We ran rev-vdW-DF2 on CH2CH2OH adsorbed on Ru(0001) precovered with 5.9 Cl per nm² (1.02 nm² cell) (remark: this method missed its lab check on clean surfaces) and found that its energy of formation from CH₄(g), H₂O(g) and H₂(g) is 1.33 eV and its adsorption energy difference from the bare surface (positive if weaker) is 0.14 eV.

When the cleavage of the Zr–O bond by aqueous F⁻ in the Zr(OH)₂F-OZr(OH)₃ cluster model of ZrO₂ (plus 3 explicit H2O, etchant conc. 1 M, route beginning with attachment of the incoming group to the metal) is calculated with r2SCAN-D4/SMD//B3LYP-D4 (remark: this method missed its lab check; includes the metal's uptake of water; the metal may hold too few waters; forms with a further bridge, which can be much lower, were left out), the ΔG of the reactant complex vs. separated reactants (25 °C) is -51.9 kJ mol⁻¹ and the relative Gibbs energy of TS1 (Zr-F formation, 25 °C, separated reactants taken as zero) is -44.8 kJ mol⁻¹.

We ran HSE06 on the Na_In defect in bixbyite In₂O₃ (Ia-3) (at the In site with 6 O neighbors (average distance 2.18 Å), spin moment 1 μB in the -1 charge state and 0 μB in the -2 charge state) (remark: one charge is never the lowest (negative U)) and found that its (-/2-) charge transition level above the VBM is 1.15 eV and its (-/2-) charge transition level below the CBM is 1.45 eV.

We ran r2SCAN ΔSCF on r2SCAN+rVV10 geometries on a surface Hf atom (bonded to 6 O, and to Cl of the adsorbate; 0.9 Å below the adsorbate-free surface's top heavy atom; one of 3 alike) beside intact adsorbed Si2Cl6 on clean monoclinic HfO₂(-111) surface (coverage = 0.76/nm2) (remark: its lab check passed, but had no case like this; at best metastable, as a reacted form is lower; less sure for a transition metal in a compound) and found that its Hf 4f7/2 CLS relative to the substrate component is 0.20 eV, its Hf 4f7/2 initial-state shift vs. the substrate line is 0.19 eV and its final-state term of ΔEB(Hf 4f7/2) relative to the substrate peak is 0.01 eV.

When Ti-doped t-Hf₀.₂₅Zr₀.₇₅O₂ (P42/nmc, 3.12% Ti on cation sites) (stress-free, Zr₂₄Hf₇TiO₆₄ SQS supercell, one configuration) is calculated with r2SCAN+rVV10 (remark: this method missed its lab check), the direction-averaged clamped-strain static permittivity is 52.3, the smallest principal static relative permittivity, strain-clamped is 18.3, the second-largest principal static permittivity at constant strain is 68.8 and the highest principal static k value at fixed strain is 69.8.

When an O atom (bonded to 2 In and 1 Ga; 3.28 Å from the defect) at an O vacancy (charge 0; the missing O was bonded to 2 In and 2 Ga; nearest metals Ga at 1.7 Å, In at 1.9 Å, Ga at 2.6 Å, In at 2.7 Å and Ga at 3.6 Å) in amorphous In-Ga-Zn oxide (In:Ga:Zn = 2:3:1) is calculated with HSE06 on r2SCAN geometries (remark: such values missed their lab check; a learned potential made the glass), the ¹⁷O quadrupolar coupling constant C_Q is 5.58 MHz.

When Si on As's site with added H near the interface of Al2O3 on As-terminated In0.5Ga0.5As(001) (in the In₀.₅Ga₀.₅As, 3.8 Å away from interface 1 with Al₂O₃, top (001) face, arsenic termination) is calculated with r²SCAN (remark: one site in one model; not checked against measurements), the energy cost of removing the bound H as a free atom with the Fermi energy at the valence band edge Ev of In₀.₅Ga₀.₅As is 2.48 eV, the binding energy relative to an isolated H atom with the Fermi level at midgap of In₀.₅Ga₀.₅As (positive = bound) is 2.38 eV and the binding energy with respect to free atomic hydrogen for a Fermi level at the In₀.₅Ga₀.₅As conduction-band edge (positive means favourable) is 2.29 eV.

We ran r2SCAN+rVV10 on anatase TiO₂ (101) (bulk I41/amd, free-standing slab, 6 cation layers) (2x1 cell, bare film, Nd-doped at 2 Ti sites with 1 O vacancy, cell area 39 Å², dopants in the 2nd cation layer) (remark: not checked against measurements; includes a move of the O vacancy to the surface) and found that its mean effective coordination number (ECoN) of Nd is 6.0, its average Nd bond length is 2.388 Å, its average Bader effective charge of Nd is 2.24 e, its Nd–Nd NN distance is 3.98 Å, its separation of the closest Nd–V_O pair is 5.24 Å and its mean change in the vectors of bonds distant from the dopant sites is 0.04 Å.

When the gas-phase protolysis NbH3Cp2 + N2H4 → NbH2(NH2NH)Cp2 + H2 is calculated with ωB97X-D3(BJ), the interatomic distance R(Nb-N) of the newly created bond in the first product is 2.06 Å, the Mayer bond order (MBO) of the newly formed Nb–N bond in the first product is 0.97, the Nb Hirshfeld charge (first product) is 0.55 e, the d(H–H) of the new bond in the second product is 0.76 Å and the Mayer bond order (MBO) of the H–H bond formed in the second product is 1.00.

When the nearest metal to an H on metal at an O vacancy holding one H (charge +1) in amorphous gallium zinc oxide with an atomic Ga:Zn ratio of 1:1 is calculated with LAK on r2SCAN geometries (remark: such values missed their lab check; a learned potential made the glass), the ⁷¹Ga QCC magnitude (C_Q), avg. of 14 sites where the metal is Ga is 17.0 MHz, the ⁷¹Ga QCC magnitude (C_Q), min. of 14 sites where the metal is Ga is 9.1 MHz, the ⁷¹Ga nuclear quadrupole coupling constant C_Q (largest absolute value, 14 sites with Ga in that position) is 30.5 MHz and the 1σ dispersion of the absolute quadrupole coupling constant C_Q of gallium-71 over 14 sites occupied by gallium is 5.8 MHz.

We ran r2SCAN+rVV10 on a slab of hexagonal wurtzite Zn₀.₆₇Mg₀.₃₃O(0001) in contact on both sides with the N-terminated surface of short-circuited WN(0001) electrodes (8 cation monolayers, ordered supercell with zigzag chains of the less abundant cation, NiAs-type WN strained to match the film in-plane, atomically abrupt single-domain model, layers indexed from the P-tail interface) (remark: not checked against measurements; an electrode reconstructed) and found that its polar cation–anion off-centring along the film normal in cation layer 7 is 0.60 Å and its polar cation–anion off-centring along the film normal in cation layer 8 is 0.65 Å.

When silver diffusion along the Σ5 (210)[001] symmetric tilt grain boundary in fcc iridium is calculated with r²SCAN (remark: this method missed its lab check), the ΔE_sub of Ag relative to the most stable Ag state there is 0.00 eV, the energy difference between the substitutional Ag–vacancy pair on Ir sites and the most stable state of Ag there is 1.12 eV and the Ag interstitial(cy) energy relative to the Ag ground-state configuration there is 1.84 eV.